Computed values

| Compound | Symmetry | System | Functional | Remark | Result |
|---|---|---|---|---|---|
| beta-Ga2O3 | C2/m | vanadium (V, which isn't a vacancy) on Ga's site, charge +2, on the Ga site with 4 O at 1.84 to 1.87 Å, atom: Ga with 4 O at 1.82 to 1.93 Å, 3.1 Å from the defect | r2SCAN ΔSCF | such values missed their lab check, which had only other elements | Ga 2p binding energy shift with respect to the corresponding site in the pristine bulk 0.94 eV; Ga 2p XPS chemical shift vs. the mean of all gallium sites in the defect-free crystal 0.98 eV; initial-state contribution to the Ga 2p core-level shift relative to the same site in the perfect crystal 1.00 eV; screening contribution to the Ga 2p binding-energy shift with respect to the corresponding site in the pristine crystal -0.06 eV |
| amorphous InGaZnO4 (cooled at 270 K/ps) | - | Ga atom (neighbours O at 1.85, 1.85, 1.90 and 1.90 Å; nearest metal Zn at 2.87 Å; 2.46 Å from the defect) at interstitial H (charge +1; as a hydroxyl; nearest metals Zn at 2.3 Å, Zn at 2.4 Å, Ga at 2.5 Å, Ga at 2.8 Å and In at 3.2 Å) | LAK ΔSCF on r2SCAN geometries | not checked against measurements; a learned potential made the glass; without the cell's charged background, about 0.2 eV higher per unit of positive charge | ΔBE(Ga 2p) relative to the Ga mean in the defect-free film 0.66 eV |